First-principles data

- orthorhombic PtSi (Pnma, no. 62), Si randomly substituted for Pt, concentration 12% on the platinum sublattice, 6.0 per 100 sites overall: DFT-PBEsol (remark: the perfect host distorts too; many defects may have changed form on relaxing) shortest Pt–Pt distance 2.73 Å, closest Pt···Si contact 2.34 Å, shortest Si–Si distance 2.28 Å